Computed values

- Ta3Cu in Pm-3n, No. 223, Ta_Cu^{0}, 32-atom simulation cell: r²SCAN density of states within about 0.4 eV of the Fermi level 0.950 states/eV per atom
- In3GaPSb3 in Cm: PBEsol elastic Debye temperature 225.2 K
- MgSnGe2O6 in C2/c, (001) surface, 10.7 Å film: SevenNet-l3i5 (machine-learned potential) surface energy 0.66 J/m2
- Ag4AlGa3S8 in C2: PBEsol+D3 (remark: doubtful: it includes the strain energy of another functional's geometry) formation energy -0.71 eV/atom
- CsRb2Au3SbAs in R3m: r²SCAN+D3(BJ) hole mass (harmonic mean over directions) 0.570 m_e
- Y2MnAsO8 in I-4m2, No. 119: PBEsol hole mass (harmonic mean over directions) 3.477 m_e, shear modulus (Hill average) 52.41 GPa, Young's modulus (Hill average) 139.2 GPa, elastic constant C11 228.7 GPa, elastic constant C12 50.52 GPa, elastic constant C13 92.20 GPa
- BaH4O2Br2 (001) in C2/c, No. 15, 15.2-Å-thick slab: r²SCAN+D3(BJ)-ATM ionization potential 6.77 eV
- BaAg3In4 in P4/mmm, Al substituting for In, 25% Al: PBEsol density of states within about 0.4 eV of the Fermi level 0.431 states/eV per atom